compound  system  theory  remark  result
reaction HF + SiF3(NHSiF3) → SiF4 + SiF3(NH2) in aqueous solution  purely implicit solvation in pure water, undissociated molecules at 1 M  LC-ωPBE-D3(BJ)/SMD//B3LYP-D4  checked against only a few measurements; the continuum hydrates HF too weakly  ΔG of reaction (25 °C) -59.6 kJ mol⁻¹
reaction SiF2(OH)(CH3) + NH2OH → CH4 + SiF2(OH)(ONH2) in aqueous solution  purely implicit solvation in pure water, undissociated molecules at 1 M  LC-ωPBE-D3(BJ)/SMD//B3LYP-D4  checked against only a few measurements  ΔG of reaction (25 °C) -61.5 kJ mol⁻¹
reaction H2O + Al(OH)2(NH2)(H2O) → NH3 + Al(OH)3(H2O) in aqueous solution  purely implicit solvation in pure water, undissociated molecules at 1 M  PBE0-D3(BJ)/SMD//B3LYP-D4  checked against only a few measurements  ΔG of reaction (25 °C) 29.3 kJ mol⁻¹
the aqueous reaction Si(OH)2(CH3)(OSiH3) + H3PO4 → CH4 + Si(OH)2(OSiH3)(OP(O)(OH)2)  undissociated molecules at 1 mol/L in pure water, no explicit solvent  PBE0-D3(BJ)/SMD//B3LYP-D4  checked against only a few measurements  ΔG of reaction (25 °C) -86.6 kJ mol⁻¹
aqueous-phase reaction of Ga(OH)2(NHGaCl2(H2O))(H2O) with HCl to give Ga(OH)2(NH2)(H2O) and GaCl3(H2O)  purely implicit solvation in pure water, undissociated molecules at 1 M  ωB97M-V/C-PCM//B3LYP-D4  checked against only a few measurements  ΔG of reaction (25 °C) -51.0 kJ mol⁻¹
HF + SiF3(SiH(SiH3)2) → SiF4 + SiH2(SiH3)2 (in water)  purely implicit solvation in pure water, undissociated molecules at 1 M  DLPNO-CCSD(T)/CBS//B3LYP-D4 plus ωB97M-V/SMD solvation  checked against only a few measurements; the continuum hydrates HF too weakly  ΔG of reaction (25 °C) -126.7 kJ mol⁻¹
reaction Br2 + Al(OH)2(NH2)(H2O) → NH2Br + AlBr(OH)2(H2O) in aqueous solution  purely implicit solvation in pure water, undissociated molecules at 1 M  ωB97M-V/C-PCM//B3LYP-D4  checked against only a few measurements  ΔG of reaction (25 °C) 37.9 kJ mol⁻¹
reaction NH2OH + SiH3(GeH3) → GeH2(ONH2)(SiH3) + H2 in aqueous solution  purely implicit solvation in pure water, undissociated molecules at 1 M  ωB97M-V/SMD//B3LYP-D4  checked against only a few measurements  ΔG of reaction (25 °C) 13.5 kJ mol⁻¹; electronic reaction energy 15.4 kJ mol⁻¹
SiF3(N(CH3)2) + HF → CH3(NHCH3) + SiF4 (in water)  purely implicit solvation in pure water, undissociated molecules at 1 M  LC-ωPBE-D3(BJ)/SMD//B3LYP-D4  checked against only a few measurements; the continuum hydrates HF too weakly  ΔG of reaction (25 °C) -52.9 kJ mol⁻¹
the aqueous reaction HOCl + Ge(OH)3(GeH3) → HCl + Ge(OH)3(OGeH3)  undissociated molecules at 1 mol/L in pure water, no explicit solvent  PBE0-D3(BJ)/SMD//B3LYP-D4  checked against only a few measurements  ΔG of reaction (25 °C) -265.1 kJ mol⁻¹
the aqueous reaction H3PO4 + SiH(OH)(GeH3)2 → H2O + P(O)(OH)2(OSiH(GeH3)2)  undissociated molecules at 1 mol/L in pure water, no explicit solvent  r²SCAN-D4/SMD//B3LYP-D4  checked against only a few measurements  ΔG of reaction (25 °C) 7.5 kJ mol⁻¹
the aqueous reaction HOCl + H16OSi10 (SMILES O[SiH]1[SiH]2[SiH2][SiH]3[SiH2][SiH]([SiH2]2)[SiH2][SiH]1[SiH2]3) → HCl + H16O2Si10 (SMILES O[SiH]1O[SiH]2[SiH2][SiH]3[SiH2][SiH]([SiH2]2)[SiH2][SiH]1[SiH2]3)  undissociated molecules at 1 mol/L in pure water, no explicit solvent  PBE0-D3(BJ)/SMD//B3LYP-D4  checked against only a few measurements  ΔG of reaction (25 °C) -388.7 kJ mol⁻¹
Si(OH)3(OC(O)(CH3)) + H2O → CH3COOH + Si(OH)4 (in water)  purely implicit solvation in pure water, undissociated molecules at 1 M  LC-ωPBE-D3(BJ)/SMD//B3LYP-D4  checked against only a few measurements  ΔG of reaction (25 °C) -24.1 kJ mol⁻¹
reaction HF + AlCl2(PH2)(H2O) → PH3 + AlFCl2(H2O) in aqueous solution  purely implicit solvation in pure water, undissociated molecules at 1 M  DLPNO-CCSD(T)/CBS//B3LYP-D4 plus ωB97M-V/SMD solvation  checked against only a few measurements; the continuum hydrates HF too weakly  ΔG of reaction (25 °C) -141.5 kJ mol⁻¹
aqueous-phase reaction of Al(OH)2(OAlCl2(H2O))(H2O) with H2O to give AlCl2(OH)(H2O) and Al(OH)3(H2O)  purely implicit solvation in pure water, undissociated molecules at 1 M  ωB97M-V/SMD//B3LYP-D4  checked against only a few measurements  ΔG of reaction (25 °C) 37.5 kJ mol⁻¹; electronic reaction energy 65.6 kJ mol⁻¹
reaction H2O + GeF(OH)2(GeH3) → GeH4 + GeF(OH)3 in aqueous solution  purely implicit solvation in pure water, undissociated molecules at 1 M  ωB97M-V/SMD//B3LYP-D4  checked against only a few measurements  ΔG of reaction (25 °C) -0.4 kJ mol⁻¹; electronic reaction energy 19.2 kJ mol⁻¹
the aqueous reaction HOCl + SiH(SiH3)2(OSiH3) → HCl + SiH(SiH3)(OSiH3)2  undissociated molecules at 1 mol/L in pure water, no explicit solvent  ωB97M-V/SMD//B3LYP-D4  checked against only a few measurements  ΔG of reaction (25 °C) -443.3 kJ mol⁻¹; electronic reaction energy -448.7 kJ mol⁻¹
the aqueous reaction H2O2 + In(NH2)2(NH3)(NHIn(NH2)2(NH3)) → In(NH2)2(NH3)(OOH) + In(NH2)3(NH3)  undissociated molecules at 1 mol/L in pure water, no explicit solvent  DLPNO-CCSD(T)/CBS//B3LYP-D4 plus ωB97M-V/SMD solvation  checked against only a few measurements  ΔG of reaction (25 °C) -23.3 kJ mol⁻¹
reaction SiF3(CH2CH3) + HF → CH3(CH3) + SiF4 in aqueous solution  purely implicit solvation in pure water, undissociated molecules at 1 M  ωB97M-V/C-PCM//B3LYP-D4  checked against only a few measurements  ΔG of reaction (25 °C) -106.2 kJ mol⁻¹